DFT results

Task: estimate the HSE result for MgCdTe2 (P-4m2) (at 0.5 GPa).
Answer: theoretical smallest direct gap 2.351 eV